First-principles data

- surface-hydroxylated m-ZrO2(-111) (4.5 OH_br/nm²), C atom (bonded to 3 H and N; C-N 1.46 Å; one of 7 alike) of intact adsorbed Zr(NMe2)4, coverage = 0.75/nm2: PBEsol ΔSCF on r2SCAN+rVV10 geometries (remark: its lab check passed, but had no case like this; a bond of the surface opens) E_B(C 1s) (adsorbate-free surface E_vac = 0, calibrated to one experimental line) 289.83 eV
- MoO(OH)Cl2* dissociation to MoO2Cl2* and H* on Mo/Si-terminated t-MoSi2(110): RPBE//rev-vdW-DF2 activation energy (E_a) relative to the adsorbed reactant state 0.82 eV
- initially bare α-Al2O3(1-102), after adsorbing 0.8 HF per nm², reaction HF(g) → HF(surface, split or whole), 1.22 nm² cell: RPA@PBEsol//r2SCAN+rVV10 (remark: not checked against measurements) average reaction energy from zero to this coverage -2.05 eV
- Si(100)-(2×1), with one F on each dimer atom, C atom (bonded to 3 H and N; C-N 1.45 Å; one of 3 alike) of intact adsorbed HfCp(NMe2)3, coverage 0.85 per nm²: HSE06 ΔSCF on r2SCAN+rVV10 geometries (remark: not checked against measurements; partly dissociated, with a bond stretched by over 18%; at best metastable, as a reacted form is lower) C 1s binding energy shift vs. C bound to 3 H and N in HfCp(NMe2)3 vapor 0.78 eV
- non-crystalline Ga-Zn oxide of metal composition Ga:Zn = 1:5, O atom (bonded to 2 Ga and 1 Zn; 2.76 Å from the defect) at interstitial H (charge -1; as a hydroxyl; nearest metals Ga at 2.3 Å, Zn at 2.6 Å, Zn at 2.7 Å, Ga at 2.7 Å and Ga at 3.4 Å): HSE06 on r2SCAN geometries (remark: such values missed their lab check; a learned potential made the glass; metals trap two of the electrons, and in HSE06 such forms are almost never as stable as charge +1) ¹⁷O NMR quadrupolar coupling parameter C_Q 5.73 MHz
- an extra Si atom in amorphous W2C, relaxed from the largest voids, mean over sites: r2SCAN (remark: this method missed its lab check; a learned potential made the glass; an estimate, as the glass settled further at some sites; the glass settled further at some sites; other atoms move most in some hops; single hops understate the barrier to diffusion) E_sol at the saddle point of the easiest hop, referenced to bulk Si 2.29 eV
- non-crystalline Ga-Zn oxide of metal composition Ga:Zn = 1:1, O atom (bonded to 2 Ga and 1 Zn; 2.67 Å from the defect) at an O vacancy (charge +2; the missing O was bonded to 2 Ga and 1 Zn; nearest metals Zn at 1.5 Å, Ga at 2.1 Å, Ga at 2.9 Å, Zn at 3.1 Å and Ga at 3.3 Å): r2SCAN (remark: not checked against measurements; a learned potential made the glass; includes a lasting rearrangement of the glass; without the cell's charged background, about 0.2 eV higher per unit of positive charge; with the core hole its sign may differ) initial-state O 1s core-level binding energy shift relative to the O average in the defect-free film 0.30 eV, initial-state O 1s core-level shift (CLS) from the same atom's binding energy in the pristine structure 0.47 eV
- C in Fd-3m, Te on C's site, charge +1, 1 unpaired electron, no free-carrier scattering, 1e20 defects/cm³: r2SCAN + T-matrix and Boltzmann transport (remark: this method missed its lab check on dopants that give free carriers; leaves out scattering by the defect's spin or reorientation) suppression of the phonon thermal conductivity at 300 K 85 %, additional thermal resistivity at 300 K 2.4 m K/kW
- a regular Si-O bond near the interface of amorphous HfO2 on amorphous SiO2, 1.3 Å into the amorphous SiO2 from interface 1, total charge 0, reaction: among the atoms of Si-O + NH3, a step that breaks Hf-O, Hf-O, Si-O, Si-N and N-H and forms Si-N and O-H: r2SCAN + harmonic transition-state theory (remark: one path at one site in one model; a more direct path may be much lower; may include a change elsewhere in the stack; only H's modes are counted; no tunnelling; not checked against measurements) forward H/D kinetic isotope effect at 125 °C 3.6, forward H/D kinetic isotope effect at 400 °C 2.3, reverse H/D kinetic isotope effect at 125 °C 2.9, reverse H/D kinetic isotope effect at 400 °C 2.1
- amorphous In-Zn oxide (In:Zn = 1:3), O atom (neighbours Zn at 1.92 Å (which has 3 O), Zn at 2.01 Å (4 O), Zn at 2.05 Å (4 O), Zn at 2.07 Å (6 O); 2.24 Å from the defect) at an O vacancy with one H 3.2 Å away (charge -1; as H on metal; the missing O was bonded to 4 Zn; the metals nearest to the vacant site are Zn at 1.5 Å, Zn at 1.6 Å, Zn at 2.0 Å, Zn at 2.7 Å and Zn at 3.2 Å): r2SCAN (remark: such values missed their lab check; a learned potential made the glass; it may ionize in a larger cell; metals trap two of the electrons, and in HSE06 such forms are almost never as stable as charge +1) ¹⁷O NMR quadrupolar coupling parameter C_Q -2.80 MHz, EFG tensor asymmetry 0.79
- tetragonal germanium oxide, Fe at the Ge position, charge -1, spin 5/2, about D2h symmetry, nucleus: O with 3 Ge at 1.87 to 1.90 Å, 4.44 Å from the atom with the most spin, mean of 8 alike: HSE06 isotropic ¹⁷O hyperfine constant A_iso -0.38 MHz, uniaxial hyperfine constant b of the oxygen-17 nucleus (A∥ = a + 2b) -0.23 MHz, nuclear quadrupole coupling constant of ¹⁷O 8.07 MHz, asymmetry parameter of the electric-field-gradient (EFG) tensor 0.13, spin density integrated over the atom's Voronoi cell 0.003 electrons, local p-channel spin population (PAW-sphere projection) 0.003 electrons
- amorphous oxide with a metal composition of In:Ga:Zn = 2:1:1, O atom (bonded to 3 In; 2.73 Å from the defect) at an O vacancy with one H 2.6 Å away (charge -1; as H on metal; the missing O was bonded to 3 In; the metals nearest to the vacant site are In at 1.7 Å, In at 1.8 Å, In at 2.3 Å, In at 3.1 Å and Ga at 3.4 Å): LAK on r2SCAN geometries (remark: such values missed their lab check; a learned potential made the glass; it may ionize in a larger cell; metals trap two of the electrons, and in HSE06 such forms are almost never as stable as charge +1) ¹⁷O NMR quadrupolar coupling parameter C_Q 2.49 MHz
- product complex of the gas-phase ligand exchange Sc(MeCp)3 + Al(CH3)3 → Sc(MeCp)2(CH3) + Al(MeCp)(CH3)2, singlet spin state: ωB97M-V//ωB97X-D3(BJ) (remark: not checked against measurements) ΔH(298 K) relative to separated reactants -65.0 kJ mol⁻¹
- MgZn7Se8 in F-43m, interstitial Li, an ordered alloy: r2SCAN with HSE06 band edges (remark: a lower state may be missing) highest stable defect charge state 1 e, minimum stable charge state 0.00 e
- antipolar o-ZrO2 (Pbca) with 6.25% Lu cation substitution compensated by 1.56% vacancies on the O sublattice, in-plane lattice fixed to the polar phase's (001) plane at 0% biaxial strain, most stable orientation of this phase, one Zr30Lu2O63 special quasirandom structure: PBEsol (remark: not checked against measurements) min(a_pc, b_pc, c_pc) 5.043 Å, intermediate pseudo-cubic cell parameter 5.061 Å, maximum pseudocubic lattice parameter 5.261 Å
- NiCl2(10-14) carrying one additional NiCl2 formula unit, reaction Ni(OCH3)* + Cl* + CH3OH(g) → Ni(OCH3)2* + HCl(g) at the added Ni atom (originally bonded to 4 Cl), lateral cell area of 1.44 nm²: RPBE//r2SCAN+rVV10 (remark: not checked against measurements; its electronic state is in doubt) ΔE_uptake of the ligand 0.46 eV
- reaction Ru(acac)3* → Ru(CH3C(O)CC(CH3)O)(acac)2* + H* on Al-terminated RuAl(100) precovered with 11.2 H per nm², 1.61 nm² cell, acac: acetylacetonate: harmonic transition-state theory on optB88-vdW//rev-vdW-DF2 (remark: the same calculation in rev-vdW-DF2 missed its lab check on clean surfaces' barriers; the barrier may be far too high, as the path may not begin at the reactant's lowest pose; any barrier to entering the layer is left out; may be too fast, as any rise to the separated fragments isn't counted) log10 of the reactive sticking coefficient at 300 °C, neglecting site blocking by the layer 0.0
- bare bixbyite In2O3(111), N atom (bonded to 2 C and Hf, and to In of the surface; one of 2 alike) of intact adsorbed HfCp(NMe2)3, coverage 0.56 per nm²: PBEsol ΔSCF on r2SCAN+rVV10 geometries (remark: not checked against measurements; at best metastable, as a reacted form is lower) N 1s binding-energy shift relative to gas-phase HfCp(NMe2)3 (N bonded to 2 C and Hf), averaged over 3 atoms of this kind 0.82 eV
- hydroxylated α-cristobalite SiO2(101) (single silanols, 4.9 OH/nm²), reaction Zn-O-H* + ZnEt2 → Zn-O-ZnEt* + C2H6 (next cycle's ligand exchange; following O-H* + ZnMe2 → O-ZnMe* + CH4 and then O-ZnMe* + H2O → O-Zn(OH)* + CH4; the grafted Zn is bonded to one O and one OH of the surface), periodic cell with a 1.63 nm² cross section: r2SCAN+rVV10 (remark: the reference surface relaxed to a lower form) calculated band gap of the thin slab before the reaction step (surface states included) 5.75 eV, calculated E_gap (thin slab, incl. surface states, TS) 4.03 eV, calculated electronic gap of the thin slab model with its surface states following the reaction and release of any volatile product 4.93 eV
- inward H diffusion at Mo(100), 1.3 H/nm², most stable site at depth ≤ 2.15 Å → most stable site at 2.15–4.3 Å depth: BEEF-vdW on rescaled rev-vdW-DF2 geometries (remark: the same calculation in rev-vdW-DF2 missed its lab check) effective barrier for the overall process, ZPE not included 0.34 eV
- amorphous Ga2O3, O atom (bonded to 3 Ga; 2.75 Å from the defect) at interstitial H (charge +1; as a hydroxyl; nearest metals Ga at 2.3 Å, Ga at 2.4 Å, Ga at 2.7 Å, Ga at 2.7 Å and Ga at 3.0 Å): LAK on r2SCAN geometries (remark: such values missed their lab check; a learned potential made the glass) ¹⁷O NMR quadrupolar coupling parameter C_Q 3.90 MHz
- non-crystalline In-Ga oxide of metal composition In:Ga = 1:1, O atom (bonded to 4 In at 2.07 to 2.21 Å), defect-free, melt-quenched sample 7: LAK on r2SCAN geometries (remark: such values missed their lab check; a learned potential made the glass) ¹⁷O NMR quadrupolar coupling parameter C_Q 1.60 MHz
- SiH2Cl2(ads) → SiH2Cl(ads) + Cl(ads) on iPr-dad-precovered (0.6 nm⁻²) Co/Si-terminated CoSi(100), 1.56 nm² cell, iPr-dad: 1,4-diisopropyl-1,4-diazabutadiene: harmonic transition-state theory on RPBE//rev-vdW-DF2 (remark: the barrier may be far too high, as the path may not begin at the reactant's lowest pose) lg(k_rev/s⁻¹) at 300 °C, site-normalised, unit coverages 7.2, log10 of the reactive sticking coefficient at 300 °C, neglecting site blocking by the layer -2.9
- trigonal Ni2Al3 in No. 164, Ni vacancy migration, self-diffusion, μ limits set by elemental reference phases or by vacancy formation energy reaching zero, no competing compounds included: r2SCAN (remark: this method missed its lab check; the whole cell distorts, so it may depend on the cell's size; diffusion in real samples may be far faster) activation energy of diffusion with equilibrium vacancies, Ni-rich 4.71 eV, activation energy of diffusion with equilibrium vacancies, Al-rich 3.11 eV
- single S atom adsorbed on Ni(100): transition-state theory on RPBE (remark: the same calculation in r2SCAN+rVV10 missed its lab check on barriers) jump rate per path along the easiest diffusion direction at 25 °C 6e-06 s⁻¹, jump rate per path along the easiest diffusion direction at 100 °C 0.024 s⁻¹, jump rate per path along the easiest diffusion direction at 250 °C 310 s⁻¹, jump rate per path along the easiest diffusion direction at 400 °C 59000 s⁻¹
- additional Ge atom in carbon-doped oxide (SiCOH) with one methyl per Si atom, for q = 0, averaged over cells with only the lowest-energy site of each counted: r2SCAN (remark: not checked against measurements; the glass is a bond-switching model) heat of solution relative to bulk Ge 1.96 eV, formation energy with μ_Ge set to the energy of an isolated Ge atom -1.92 eV
- gas-phase oxygen transfer Ir(Me-amd)(CO)2 + N2O → IrO(Me-amd)(CO)2 + N2, Me-amd: N,N'-dimethylacetamidinate: transition-state theory with Eckart tunneling on PW6B95-D3(BJ)//ωB97X-D3(BJ) (remark: the same calculation in ωB97M-V missed its lab check on rates; spin-contaminated; a far lower saddle may exist) log10 k at 100 °C (high-pressure limit, k in cm³ molecule⁻¹ s⁻¹) -37.6, log10 k at 200 °C (high-pressure limit, k in cm³ molecule⁻¹ s⁻¹) -32.5, log10 k at 300 °C (high-pressure limit, k in cm³ molecule⁻¹ s⁻¹) -29.2, log10 k at 400 °C (high-pressure limit, k in cm³ molecule⁻¹ s⁻¹) -26.8
- Y on Al's site in a stack of amorphous Al2O3 between Mo(110) electrodes with 6.2 more O per nm², interface 2, a-Al2O3 side, 8.5 Å from the electrode's surface plane, site bonded to 4 O, 8.9×10¹³ /cm²: r2SCAN (remark: one site in one model; the defect moves or rebonds away from this site) charge state q(E_F = E_F,electrode) 0.00 e, defect-to-electrode electron transfer (Bader charge analysis) 0.07, Bader charge on Y 2.21 e, minimum bond length at the Y atom (Y–O bond) 2.040 Å
- non-crystalline Ga-Zn oxide of metal composition Ga:Zn = 2:1, O atom (bonded to 2 Ga and 2 Zn; to 2 Ga and 1 Zn without the defect; 2.59 Å from the defect) at an O vacancy (charge 0; the missing O was bonded to 2 Ga and 1 Zn; nearest metals Ga at 1.4 Å, Ga at 1.6 Å, Zn at 2.4 Å, Ga at 3.1 Å and Ga at 3.3 Å): HSE06 on r2SCAN geometries (remark: such values missed their lab check; a learned potential made the glass) ¹⁷O NMR quadrupolar coupling parameter C_Q -4.18 MHz
- cubic IrAl in No. 221, Ge diffusing by the vacancy mechanism, on the Al sublattice, in a pair with one Al vacancy: RPBE on r2SCAN geometries (remark: not checked against measurements) E_b(solute–vacancy), with E_b > 0 for attraction 0.37 eV
- MnP-type NiSi with P substituted on Ni sites at the (111) twin boundary, substitutional at the most compressed Ni site, one solute per 1.14 nm²: r2SCAN (remark: not checked against measurements) E_seg vs. substitutional solute in bulk NiSi (E_seg < 0: segregation favored) -0.25 eV
- P-site vacancy close to the Al2O3/InP(001) interface (In-terminated substrate), 4.9 Å into the InP from interface 2, the lower cation-terminated (001) face of InP against Al2O3, at a site bonded to 4 In: HSE06 (remark: one site in one model; this method missed its lab check) Fermi-contact term A_iso for In-115, atom of highest spin density, q = +2 1142.9 MHz